Calculations on an In atom (neighbours O at 2.11, 2.17, 2.18 and 2.27 Å; H at 1.81 Å; nearest metal Zn at 3.00 Å; 1.81 Å from the defect) at an O vacancy holding two H (charge 0; as two H on metals; the missing O was bonded to 4 In; nearest metals In at 2.1 Å, In at 2.3 Å, In at 2.3 Å, In at 2.5 Å and Zn at 3.5 Å) in low-density amorphous structure of InGaZnO$_{4}$ at 5.53 grams per cubic centimetre with r2SCAN ΔSCF (remark: not checked against measurements; a learned potential made the glass; the structure isn't a minimum in HSE06) yield a XPS chemical shift ΔE$_{b}$ of the In 3d level relative to its mean in the defect-free film of 0.07 eV.